Simulation summary

rocksalt vanadium carbide [Fm-3m] (spin polarisation off) was studied in r²SCAN, where its enthalpy of formation equals -0.54 eV/atom. In the lab, VC (Fm-3m) shows a formation enthalpy of -101 kJ/mol, or -0.523 eV/atom (298 K).
Within r²SCAN, Ni15ZnGe4 [P4/mmm] (remark: the magnetic order is undecided) is found to have a highest magnetic moment on any atom of 0.53 μ_B, a net magnetization of 0.14 T, a spin polarization ratio at the Fermi energy (absolute value) of 66 % and an energy change from FM to the most stable non-FM ordering of 1 meV per magnetic atom.
A (11-20)-oriented surface of Pb4SnTeS4 [R3m] was studied in r²SCAN (remark: perhaps lowered by a distortion), where its surface energy equals 0.37 J m⁻².
A Mg_i center in Mg2Pt6B [P4/mmm] was studied in r²SCAN (remark: with one Pt atom pushed out of its site, with the framework broken), where its interstitial magnesium binding energy equals -1.04 eV.
Within r²SCAN, a (111)-oriented surface of CrCoPt2 [P4/mmm] is found to have a H2O adsorption energy (r2SCAN) of -0.77 eV, a NH3 adsorption energy (r2SCAN) of -1.15 eV and a r²SCAN relative adsorption energy ΔΔE_ads(H2O − NH3) of 0.39 eV.
ThCu2Al5 [Immm] was studied in r²SCAN, where its enthalpy of formation equals -0.36 eV/atom.
LaFeSi [P4/nmm] was studied in r²SCAN, where its cell volume per atom equals 20.6 Å3/atom.
Ti7Ta8VC16 [P-1] was studied in r²SCAN, where its calculated density equals 9.93 g/cm³, its energy relative to competing phases equals 23 meV/atom, its cohesive energy per atom equals 7.82 eV/atom and its Fermi-level density of states equals 0.31 per eV per atom.
Within r2SCAN+rVV10, against HSE06's band edges, an O_i center in SbAs3Te6 [P21/m] is found to have a defect acceptor level above the valence band edge of 0.29 eV and a depth ΔE of the deepest defect level from the closer of E_c and E_v of 0.29 eV.
A Ta_i center in BaTi5O11 (barium pentatitanate) [P21/c] was studied in the study of a defect (r2SCAN, against HSE06's band edges), where its ΔH_f of the defect at E_F = E_VBM + E_g/2 in its most favorable growth limit equals -6.01 eV.
BeGa2S4 [I-4] was studied in PBEsol, where its hydrogenic donor ionization energy E_D equals 75.0 meV, its a_B* of a hydrogen-like donor equals 10.3 Å and its static permittivity ε_s in the screened Coulomb potential of a point charge equals 9.1.
A (101)-oriented surface of Ca7NbSi2N9 [P21/m] was studied in r²SCAN, where its surface energy equals 1.04 J m⁻².
A (001)-oriented surface of Sc2GaGe [Amm2] was studied in r²SCAN, where its surface energy equals 1.06 J m⁻².
Within r²SCAN, Ge32TeSe31 [Pm-3m] is found to have a net magnetic moment μ of 0.00 μ_B/atom.
FeCu3Si8P12 [P1] was studied in HSE06, where its calculated band-gap energy equals 0.96 eV.
Within the study of a defect (r2SCAN, against HSE06's band edges), a Mo_Ta center in Ca4Ta6O19 [I23] is found to have a ΔH_f of the defect at E_F = E_VBM + E_g/2 in its most favorable growth limit of -0.25 eV.
Within r2SCAN+rVV10, IrPS [P213] is found to have a shear modulus G of 141 GPa and a Young's modulus of 346 GPa.
Within r²SCAN, BeGa2O4 [P21/m] is found to have a bulk modulus K of 161 GPa.
Within r2SCAN+rVV10, VW7Se16 [P-6m2] is found to have a calculated density of 8.76 g/cm³, an energy relative to competing phases of 14 meV/atom, a cohesive energy per atom of 5.09 eV/atom and a Fermi-level density of states of 0.17 per eV per atom.
Within r²SCAN, a (110)-oriented surface of Ta8Rh [I4/mmm] is found to have a surface energy of 2.52 J m⁻².
A (001)-oriented surface of Bi2MnSe4 (manganese bismuth selenide) [C2/m] was studied in HSE06, as a correction to r2SCAN+rVV10, where its HSE06 ionization potential equals 5.14 eV and its E_vac − E_C (HSE06) equals 3.68 eV.
Within r²SCAN, a (311)-oriented surface of C15 ScAl2 [Fd-3m] is found to have a surface energy of 1.48 J m⁻².
Within r2SCAN+rVV10, Sc8SnSb5 [I-4] is found to have a net magnetic moment μ of 0.35 μ_B/atom.
Within the study of a defect (r2SCAN, against HSE06's band edges), a C_i center in Ca6Ge2O [P21/c] is found to have a ΔH_f of the defect at E_F = E_VBM + E_g/2 in its most favorable growth limit of 0.39 eV and an interstitial formation energy at mid-gap (elemental reference) of -0.07 eV.
Y2MnCo2 [Cmce] was studied in r²SCAN, where its calculated density equals 6.12 g/cm³, its energy relative to competing phases equals 75 meV/atom, its cohesive energy per atom equals 4.25 eV/atom and its Fermi-level density of states equals 0.70 per eV per atom.
Ca3Al3N5 [P-1] was studied in r2SCAN+rVV10, where its cell volume per atom equals 13.1 Å3/atom.
Within evGW0 from r2SCAN, La2WO6 [Pmn21] is found to have a minimum vertical QP gap in eigenvalue-only self-consistent GW with fixed W (evGW0) of 5.07 eV.
CrPt2 [P4/mmm] was studied in r²SCAN, where its calculated density equals 16.72 g/cm³, its energy relative to competing phases equals 14 meV/atom, its cohesive energy per atom equals 5.35 eV/atom and its Fermi-level density of states equals 0.95 per eV per atom.
Within r2SCAN+rVV10, CaCrTeO6 [P312] is found to have an enthalpy of formation of -2.10 eV/atom.
Th2Cu2In [Cmmm] was studied in PBEsol, where its cell volume per atom equals 22.1 Å3/atom.
A P_i center in epsilon-bismuth oxide was studied in the study of a defect (r2SCAN, against HSE06's band edges), where its ΔH_f of the defect at E_F = E_VBM + E_g/2 in its most favorable growth limit equals 1.36 eV and its interstitial formation energy at mid-gap (elemental reference) equals -3.56 eV.
Within r²SCAN, Th5SiSe5 [C2/m] is found to have a shear modulus G of 36 GPa and a Young's modulus of 94 GPa.